First-principles data

crystal & space group & system & method & remark & result & lab value \\
\hline
intermetallic Fe2Co3Ni3 & P4mm & -1.5% biaxial strain in the (001) plane & EAM (force field) & - & volume 11.1 Å³/atom & - \\
calcium iridate (CaIrO3) & Cmcm & - & PBE & doubtful & average DOS within approximately ±0.2 eV of the Fermi level 0.493 states/eV per atom & - \\
stannic oxide (SnO2) & C2221 & - & PBEsol & - & calculated direct band gap 2.166 eV & SnO2 (tetragonal, P42/mnm): band gap = 3.54 eV (300 K) \\
Pb2GaSbO6 & P4/mmm & +2% biaxial strain in the (100) plane & PBE & - & E_strained − E_unstrained 7.858 meV/atom; ⟨σ∥⟩ (tension positive) 4.896 GPa & - \\
lead zirconium niobium oxide (Pb3ZrNb2O9) & Pm & - & SevenNet-l3i5 (machine-learned potential) & - & volume 14.4 Å³/atom & - \\
CsTlGe2Cl6 & P4/mmm & - & PBE & - & calculated band gap 0.60 eV & - \\
ordered MoAs0.5P0.5 & P-6m2 & - & PBEsol & - & calculated band gap 0.00 eV & - \\
AsTaCl8 & P2 & - & PBE+D3(BJ) & - & volume 27.3 Å³/atom & - \\
strontium scandium tantalum oxide (Sr2ScTaO6) & C2/c & - & PBE0 & - & calculated direct band gap 5.828 eV & - \\
TiO2 & P3121 & -2% biaxial strain in the (0001) plane & PBEsol & - & calculated band gap 3.54 eV & unstrained TiO2 (phase not stated): band gap = 3.2 eV \\
TaNbO5 & I4mm & at 2 GPa & PET-OMAD-S (machine-learned potential) & - & volume 18.6 Å³/atom & - \\
ordered Sn0.25Si0.75 & P21/m & - & r²SCAN & - & volume 23.2 Å³/atom & - \\